DFT results

When a neutral missing O atom (next to 2 Nb) in Ba3Nb2TiO9 (P-3m1) (30-atom cell, μi = μi(pure element)) is calculated with DFT-PBEsol, the formation energy E_f is 6.49 eV.
When TiPt2S2Se4 (P-3m1) is calculated with vdW-DF2 (remark: doubtful: the average over energy may be far from the value at the Fermi level itself, and can even change the other way), the electronic density of states near the Fermi level (within about 0.4 eV) is 0.331 states/eV per atom.
We ran PET-MAD-S 1.6 (machine-learned potential) on IrRh3Al12 (Imm2) and found that its Hill-averaged shear modulus GH is 57.63 GPa, its VRH Young's modulus is 151.1 GPa, its max. Γ phonon freq. (computed cell) is 425.1 cm^-1, its mixing energy relative to IrAl3 and RhAl3 in the P63/mmc structure is 0.117 meV atom⁻¹, its Poisson's ratio (Voigt–Reuss–Hill average) is 0.311 and its polycrystalline longitudinal elastic wave velocity vl is 6.120 km s⁻¹.
When K2Li4SbAs (Pmm2) is calculated with AM05, the Hill-averaged shear modulus GH is 11.72 GPa, the VRH Young's modulus is 28.93 GPa, the max. Γ phonon freq. (computed cell) is 426.6 cm^-1, the mixing energy relative to KLi2As and KLi2Sb in the Pmmn structure is 6.454 meV atom⁻¹, the Poisson's ratio (Voigt–Reuss–Hill average) is 0.235 and the polycrystalline longitudinal elastic wave velocity vl is 3.705 km s⁻¹.
When Sn substituting for In (site 2 of 5) in In5AlAs4Sb2 (P3m1) (1 in 15) is calculated with PET-OMAD-S (machine-learned potential), the ΔE_sub is 0.48 eV.
We ran PET-MAD-S 1.6+D3(BJ) (machine-learned potential) on In2Ga2BAs5 (I-4m2) and found that its wavenumber of the lowest-lying optical phonon at the Brillouin zone centre (negative if imaginary) is 47.56 cm^-1.
We ran DFT (LDA) on B at the Te position in rock-salt gallium monotelluride (Fm-3m) (1/16 substitution) and found that its electronic density of states near the Fermi level (within about 0.4 eV) is 0.371 states/eV per atom.
When the (10-10) surface of AuCrTe2 (R-3m) (5.7 Å film) is calculated with DFT-PBEsol, the electron work function is 4.75 eV.
We ran r²SCAN+rVV10 on a neutral missing N atom in Ti6NO (R-3) (32-atom simulation cell) and found that its electronic density of states near the Fermi level (within about 0.4 eV) is 0.660 states/eV per atom.
We ran r²SCAN+SOC on a neutral S-on-Sn antisite defect (next to 3 S and 3 Te) in TiSn3S4Te4 (Cm) (24-atom cell, μi = μi(pure element)) (remark: doubtful: it includes the strain energy of another functional's geometry) and found that its formation energy E_f is 1.43 eV.
We ran DFT (r2SCAN) on LiAg3Cl4 (I-42m) and found that its volume is 25.0 Å³ per atom.
We ran r²SCAN+D3(BJ) on a 2D sheet of InGa3Se3S (Pm) (2L) and found that its harmonic average of the effective mass of holes over crystal directions is 3.122 m₀.